| Compound | Case | Functional | Remark | Energy relative to the bulk rutile (P42/mnm) phase and free NH3 and H2O at 0 K [meV per cation] | Bulk energy difference ΔE (parent crystal minus P42/mnm rutile) [meV per cation] |
|---|---|---|---|---|---|
| free-standing slab model of the anatase (I41/amd) TiO2 (100) surface containing 8 cation layers | 2×1 cell, with 4 × (O replaced by NH) on each face per 72 Å² cell | PBEsol on r2SCAN+rVV10 geometries | not checked against measurements; these methods wrongly put other TiO2 phases below rutile | 348.9 | -63.4 |